Calculated properties

At the revPBE level, C15 Rh$_{2}$La shows a net magnetic moment μ of 0.00 μB/atom.